Simulation summary

Nb<sub>2</sub>Co<sub>8</sub>NiTa [No. 156] | PBEsol | D<sub>calc</sub>: 10.58 g/cm^3 | average nearest-neighbor distance: 2.403 Å | lattice parameter along the a axis: 4.632 Å | cell length c: 7.576 Å | ⟨d⟩ from the Ta site to its 16 NNs: 2.734 Å
Hg<sub>2</sub>SiTe<sub>4</sub> [No. 39] | PBEsol | D<sub>calc</sub>: 7.091 g/cm^3 | average nearest-neighbor distance: 2.645 Å | lattice parameter along the a axis: 8.536 Å | unit-cell parameter b: 8.514 Å | cell length c: 12.11 Å
ZrRu<sub>5</sub>Si<sub>4</sub> [No. 123] | r2SCAN | D<sub>calc</sub>: 8.835 g/cm^3 | average nearest-neighbor distance: 2.526 Å | lattice parameter along the a axis: 2.943 Å | cell length c: 15.38 Å | ⟨d⟩ from the Zr site to its 14 NNs: 2.942 Å
L12 TiCo<sub>3</sub> [No. 221], +1.5% isotropic strain within the (110) plane | PBEsol | D<sub>calc</sub>: 8.133 g/cm^3 | average nearest-neighbor distance: 2.490 Å | d<sub>min</sub>(Ti–first shell): 2.490 Å | maximum distance from Ti to its first-shell neighbors: 2.552 Å | perpendicular strain ε<sub>⊥</sub> along the (110) normal: -0.949 %